monoclinic Cs4CeO4 (C2/m)
functional: r²SCAN+rVV10
hole effective mass at 13° from the c* axis: 1.2 m₀
hole effective mass along b: 15 m₀
effective hole mass along a direction 13° from the a axis: 28 m₀

parsonsite (Pb2UO2(PO4)2)
functional: r2SCAN
hole effective mass at 5° from the b axis: 1.2 m₀
mh at 13° to the (100) plane normal: 11 m₀
hole effective mass perpendicular to the ab plane: 41 m₀

monoclinic Li2ZnSnO4 (Pc)
functional: r2SCAN
hole effective mass along the a axis: 2.9 m₀
hole effective mass perpendicular to the ab plane: 3.3 m₀
hole effective mass along b: 3.7 m₀

CaHfO3 (Cmcm)
functional: r2SCAN
hole effective mass along the a axis: 0.80 m₀
hole effective mass along b: 1.8 m₀
hole effective mass along [001]: 2.9 m₀